HfMo2 (P63/mmc): calculated and measured properties

### Band gap
| source | value | notes |
|---|---|---|
| r²SCAN | 0.00 eV | calculated |
| expt. | 0 eV | hP24 (Ni2Mn type), a metal, no gap |